[Meep, on r2SCAN] BaRh2Ge2 in I4/mmm: extinction ratio of the wire-grid polariser at a wavelength of 365 nm = 23.3 dB, pass-axis transmittance of the wire grid at 365 nm = 65 %